Compound; Symmetry; System; Functional; Result
Y3Ru2Cu; P4/mmm; spin-orbit: if heavy; phonons alone in r²SCAN, at 300 K; "r2SCAN electron-phonon resistivity at 300 K, SOC-corrected where applicable 12.96 μΩ cm; electron mean free path λ at 300 K (r2SCAN, with any SOC correction) 12.1 nm"
Y3Pd2Au3; P4/mmm; spin-orbit: if heavy; the Boltzmann equation for a metal (on r²SCAN's electron-phonon coupling, with PBEsol's spin-orbit correction); "r2SCAN electron-phonon resistivity at 300 K, SOC-corrected where applicable 19.57 μΩ cm; lowest principal value of ρe-ph at 300 K from r2SCAN with any correction for spin-orbit interaction 17.37 μΩ cm; resistivity anisotropy ρ_max/ρ_min (r2SCAN, with any spin-orbit correction) 1.51; electron mean free path λ at 300 K (r2SCAN, with any SOC correction) 9.9 nm; Drude transport lifetime τtr at T = 300 K 15.8 fs; electrical resistivity of a square nanowire 8 nm wide at 300 K (r2SCAN, with any SOC correction) 28.5 μΩ cm"
ScZrN2; R-3m; spin-orbit: if heavy; phonons alone in r²SCAN, at 300 K; "r2SCAN electron-phonon resistivity at 300 K, SOC-corrected where applicable 13.47 μΩ cm; electron mean free path λ at 300 K (r2SCAN, with any SOC correction) 8.0 nm"
TiTa3C4; I4/mmm; spin-orbit: if heavy; the Boltzmann equation for a metal (on r²SCAN's electron-phonon coupling, with PBEsol's spin-orbit correction); "r2SCAN electron-phonon resistivity at 300 K, SOC-corrected where applicable 18.34 μΩ cm; lowest principal value of ρe-ph at 300 K from r2SCAN with any correction for spin-orbit interaction 17.32 μΩ cm; resistivity anisotropy ρ_max/ρ_min (r2SCAN, with any spin-orbit correction) 1.20; electron mean free path λ at 300 K (r2SCAN, with any SOC correction) 4.7 nm; Drude transport lifetime τtr at T = 300 K 5.4 fs; electrical resistivity of a square nanowire 8 nm wide at 300 K (r2SCAN, with any SOC correction) 22.3 μΩ cm"